Computed values

Calculations on CsRuS2 in C2/m with r²SCAN+rVV10 yield a magnitude of e²qQ/h at the Ru site of 155 MHz and a position of the highest-frequency peak in the ruthenium NQR spectrum of 46.4 MHz.
With r²SCAN+rVV10, we obtain for La3Sb2As in Immm a magnitude of e²qQ/h at the As site of 15.5 MHz and a position of the highest-frequency peak in the arsenic NQR spectrum of 7.81 MHz.